* Sr3Ca3Nb2O8 (Fmmm, orthorhombic): PBE (remark: doubtful: it includes the strain energy of another functional's geometry) ΔH_mix relative to Ca3NbO4 (Pm-3m) and Sr3NbO4 (Pm-3m) 29.54 meV/atom